First-principles data

According to r2SCAN with HSE06 band edges, a Sr vacancy in Al₂CaSr₅O₈F₂ (Fmm2, no. 42) (8d: 0.17, 0, 0.34) (remark: further charges may be stable) has an E(1-/2-) - E_VBM of 1.53 eV and an E_CBM - E(1-/2-) of 4.46 eV.
According to DFT-HSE06, H in an interstitial position adjacent to substitutional As on the Si site in zincblende Si₀.₅Ge₀.₅ (F4̄3m, no. 216) (alloy in an ordered configuration) (remark: As_Si–H_i can rearrange into a lower defect) has a total magnetic moment in charge state +2 of 0 Bohr magnetons.
According to DFT-r2SCAN, a neutral S vacancy in hauerite (manganese disulfide) (S-rich growth conditions) has a formation energy of 1.14 eV.
At the r2SCAN with HSE06 band edges level, C on O's site in LiTaO3 (Pnma) (site 8d at 0.2 0.6 0.71) shows a N_unpaired (q = +4) of 0.00, a N_unpaired (q = 0) of 0.00, a N_unpaired (q = -1) of 1 and a N_unpaired (q = -2) of 0.00.
At the r2SCAN with HSE06 band edges level, the O self-interstitial in calcium gallate (Pna2₁, no. 33) shows an E(2+/1+) - E_VBM of 0.44 eV, an E_CBM - E(2+/1+) of 4.43 eV, an E(1+/0) - E_VBM of 1.08 eV, an E_CBM - E(1+/0) of 3.79 eV, an E(0/1-) - E_VBM of 2.77 eV and an E_CBM - E(0/1-) of 2.10 eV.
According to DFT-HSE06, the (10-17) surface of CaLaPS (R3m) (ending in half a plane of Ca over S, from the bulk band edges) has an E_vac − E_VBM of 4.05 eV.
At the DFT-HSE06 level, S on F's site in Li2GeF6 (P42/mnm) (site 8j at 0.31 0.31 0.35) (remark: further charges may be stable) shows an E(3+/2+) - E_VBM of 2.30 eV, an E_CBM - E(3+/2+) of 6.51 eV, an E(2+/1+) - E_VBM of 3.08 eV, an E_CBM - E(2+/1+) of 5.73 eV, an E(1+/0) - E_VBM of 3.57 eV and an E_CBM - E(1+/0) of 5.25 eV.
According to r2SCAN+rVV10 with HSE06 band edges, a Mg vacancy in magnesium antimonide (P3̄m1, no. 164) (at (0, 0, 0), Wyckoff 1a) has an E(0/1-) - E_VBM of 0.01 eV, an E_CBM - E(0/1-) of 0.62 eV, an E(1-/2-) - E_VBM of 0.02 eV and an E_CBM - E(1-/2-) of 0.60 eV.